Calculated properties

Q: What does CCSD(T)//ωB97X-D3(BJ) give for the gas-phase ion-pair formation e⁻ + TeCl(NEt2) → Te(NEt2)⁺ + Cl⁻ + e⁻ (remark: not checked against measurements; a ground state's spin is unsure)?
A: The thermochemical threshold energy at 0 K is 6.40 eV.

Task: estimate the ωB97M-V//ωB97X-D3(BJ) result for the gas-phase dissociative ionization e⁻ + P(NEtMe)2(OH) → P(NEtMe)(OH)⁺ + NEtMe + 2 e⁻ (remark: not checked against measurements).
Answer: thermochemical threshold energy at 0 K 8.84 eV

Q: What does PBE0-D3(BJ)//ωB97X-D3(BJ) give for the gas-phase dissociative electron attachment e⁻ + SeCl(OSiMe3) → Se(OSiMe3)⁻ + Cl (remark: not checked against measurements)?
A: The thermochemical threshold energy at 0 K is 0.76 eV.

Task: estimate the B2GP-PLYP-D3(BJ)//ωB97X-D3(BJ) result for the gas-phase dissociative electron attachment e⁻ + P(OH)(OiPr)2 → P(OH)(OiPr) + OiPr⁻ (remark: not checked against measurements).
Answer: thermochemical threshold energy at 0 K 2.26 eV

Q: What does B2GP-PLYP-D3(BJ)//ωB97X-D3(BJ) give for the gas-phase dissociative electron attachment e⁻ + Mg(OH)(hfac) → Mg(OH)⁻ + hfac (hfac: hexafluoroacetylacetonato) (remark: not checked against measurements)?
A: The thermochemical threshold energy at 0 K is 4.48 eV.

Task: estimate the PBE0-D3(BJ)//ωB97X-D3(BJ) result for the gas-phase dissociative ionization e⁻ + SeCl(OtBu) → Se(OtBu)⁺ + Cl + 2 e⁻ (remark: not checked against measurements).
Answer: thermochemical threshold energy at 0 K 10.82 eV

Q: What does B2GP-PLYP-D3(BJ)//ωB97X-D3(BJ) give for the gas-phase dissociative ionization e⁻ + V(NHMe)4 → V(NHMe)3 + NHMe⁺ (rearranged) + 2 e⁻ (remark: not checked against measurements)?
A: The thermochemical threshold energy at 0 K is 9.38 eV.

Task: estimate the PBE0-D3(BJ)//ωB97X-D3(BJ) result for the gas-phase dissociative ionization e⁻ + Zr(NHMe)(NMe2)3 → Zr(NHMe)(NMe2)2⁺ + NMe2 + 2 e⁻ (remark: not checked against measurements).
Answer: thermochemical threshold energy at 0 K 8.82 eV

Q: What does r²SCAN-D4//ωB97X-D3(BJ) give for the gas-phase dissociative ionization e⁻ + MnCp(CO)(OH2) → MnCp(CO)⁺ + H2O + 2 e⁻ (remark: not checked against measurements; a ground state's spin is unsure)?
A: The thermochemical threshold energy at 0 K is 6.66 eV.

Task: estimate the CCSD(T)//ωB97X-D3(BJ) result for the gas-phase dissociative ionization e⁻ + CuCl(py) → Cu(py)⁺ + Cl + 2 e⁻ (py: pyridine) (remark: not checked against measurements).
Answer: thermochemical threshold energy at 0 K 10.50 eV

Task: estimate the B2GP-PLYP-D3(BJ)//ωB97X-D3(BJ) result for the gas-phase dissociative electron attachment e⁻ + Pt(CO)3(PMe3) → Pt(CO)2(PMe3)⁻ + CO (remark: not checked against measurements).
Answer: thermochemical threshold energy at 0 K 0.29 eV

Task: estimate the CCSD(T)//ωB97X-D3(BJ) result for the gas-phase dissociative electron attachment e⁻ + ZrF4(PH3) → ZrF3(PH3)⁻ (as loosely held pieces) + F (remark: not checked against measurements).
Answer: thermochemical threshold energy at 0 K 5.90 eV

Task: estimate the r²SCAN-D4//ωB97X-D3(BJ) result for the gas-phase dissociative ionization e⁻ + HfI(NMe2)3 → HfI(NMe2)2 + NMe2⁺ (rearranged) + 2 e⁻ (remark: not checked against measurements).
Answer: thermochemical threshold energy at 0 K 10.03 eV

Task: estimate the r²SCAN-D4//ωB97X-D3(BJ) result for the gas-phase ion-pair formation e⁻ + RuH(hfac)(CO)2 → Ru(hfac)(CO)2⁺ + H⁻ + e⁻ (hfac: hexafluoroacetylacetonato) (remark: not checked against measurements).
Answer: thermochemical threshold energy at 0 K 10.64 eV

Task: estimate the ωB97M-V//ωB97X-D3(BJ) result for the gas-phase dissociative ionization e⁻ + MnCp(CO)(PF3) → MnCp(CO) + PF3⁺ + 2 e⁻ (remark: not checked against measurements; a ground state's spin is unsure).
Answer: thermochemical threshold energy at 0 K 12.25 eV

Task: estimate the PBE0-D3(BJ)//ωB97X-D3(BJ) result for the gas-phase dissociative ionization e⁻ + Se(NH2)(OtBu) → Se(NH2)⁺ + OtBu + 2 e⁻ (remark: not checked against measurements).
Answer: thermochemical threshold energy at 0 K 10.76 eV

Q: What does PBE0-D3(BJ)//ωB97X-D3(BJ) give for the gas-phase ion-pair formation e⁻ + W(CO)5(SMe2) → W(CO)5⁻ + Me2S⁺ + e⁻ (remark: not checked against measurements)?
A: The thermochemical threshold energy at 0 K is 7.84 eV.

Task: estimate the r²SCAN-D4//ωB97X-D3(BJ) result for the gas-phase dissociative ionization e⁻ + Ge(NH2)(dmamp) → Ge(dmamp)⁺ + NH2 + 2 e⁻ (dmamp: 1-dimethylamino-2-methyl-2-propoxo) (remark: not checked against measurements).
Answer: thermochemical threshold energy at 0 K 8.56 eV

Q: What does PBE0-D3(BJ)//ωB97X-D3(BJ) give for the gas-phase dissociative electron attachment e⁻ + TeH(OtBu) → TeH + OtBu⁻ (remark: not checked against measurements)?
A: The thermochemical threshold energy at 0 K is 0.32 eV.

Task: estimate the PBE0-D3(BJ)//ωB97X-D3(BJ) result for the gas-phase dissociative ionization e⁻ + Sb(SMe)3 → Sb(SMe)2⁺ + SMe + 2 e⁻ (remark: not checked against measurements).
Answer: thermochemical threshold energy at 0 K 9.22 eV

Q: What does PBE0-D3(BJ)//ωB97X-D3(BJ) give for the gas-phase dissociative electron attachment e⁻ + Cu(nacnac)(NH3) → Cu(NH3)⁻ (as loosely held pieces) + nacnac (nacnac: N,N'-dimethyl-2,4-pentanediiminato) (remark: not checked against measurements)?
A: The thermochemical threshold energy at 0 K is 2.80 eV.

Task: estimate the CCSD(T)//ωB97X-D3(BJ) result for the gas-phase dissociative electron attachment e⁻ + LaPhCl2 → LaCl2⁻ + Ph (remark: not checked against measurements).
Answer: thermochemical threshold energy at 0 K 1.99 eV

Q: What does r²SCAN-D4//ωB97X-D3(BJ) give for the gas-phase dissociative ionization e⁻ + LaCl3(NMe3) → LaCl2(NMe3)⁺ + Cl + 2 e⁻ (remark: not checked against measurements)?
A: The thermochemical threshold energy at 0 K is 10.55 eV.

Q: What does r²SCAN-D4//ωB97X-D3(BJ) give for the gas-phase dissociative electron attachment e⁻ + PMe2(NEtMe) → PMe(NEtMe)⁻ + CH3 (remark: not checked against measurements)?
A: The thermochemical threshold energy at 0 K is 2.26 eV.

Q: What does B2GP-PLYP-D3(BJ)//ωB97X-D3(BJ) give for the gas-phase dissociative electron attachment e⁻ + As(NH2)(OtBu)2 → As(NH2)(OtBu)⁻ + OtBu (remark: not checked against measurements)?
A: The thermochemical threshold energy at 0 K is 2.54 eV.

Task: estimate the PBE0-D3(BJ)//ωB97X-D3(BJ) result for the gas-phase dissociative electron attachment e⁻ + RhCp(CO)(thf) → Rh(CO)(thf)⁻ + Cp (thf: tetrahydrofuran) (remark: not checked against measurements).
Answer: thermochemical threshold energy at 0 K 2.02 eV

Q: What does CCSD(T)//ωB97X-D3(BJ) give for the gas-phase dissociative ionization e⁻ + AlCl2(Me-amd) → AlCl(Me-amd) + Cl⁺ + 2 e⁻ (Me-amd: N,N'-dimethylacetamidinato) (remark: not checked against measurements)?
A: The thermochemical threshold energy at 0 K is 18.25 eV.

Task: estimate the r²SCAN-D4//ωB97X-D3(BJ) result for ligand-anion loss from TiCl3(Me-amd) by dissociative electron attachment in the gas phase, forming Me-amd⁻ and neutral TiCl3 (Me-amd: N,N'-dimethylacetamidinato) (remark: not checked against measurements).
Answer: thermochemical threshold energy at 0 K 2.07 eV

Task: estimate the CCSD(T)//ωB97X-D3(BJ) result for gas-phase OH⁺ formation via e⁻ + MoCl5(OH) → MoCl5 + OH⁺ + 2e⁻ (remark: not checked against measurements; some of this molecule's thresholds have a large triples correction).
Answer: thermochemical threshold energy at 0 K 14.96 eV

Q: What does CCSD(T)//ωB97X-D3(BJ) give for the gas-phase EI fragmentation pathway SnF4(C2H4) + e⁻ → [SnF4]⁺ + C2H4 + 2e⁻ (remark: not checked against measurements)?
A: The thermochemical threshold energy at 0 K is 14.66 eV.

Q: What does ωB97M-V//ωB97X-D3(BJ) give for the gas-phase dissociative ionization e⁻ + ZnCl(NMe2) → ZnCl + NMe2⁺ (rearranged) + 2 e⁻ (remark: not checked against measurements)?
A: The thermochemical threshold energy at 0 K is 8.58 eV.

Q: What does ωB97M-V//ωB97X-D3(BJ) give for the gas-phase dissociative ionization e⁻ + V(NtBu)Cl3 → VCl3 + NtBu⁺ (rearranged) + 2 e⁻ (remark: not checked against measurements; the double hybrid and the other functionals disagree)?
A: The thermochemical threshold energy at 0 K is 9.45 eV.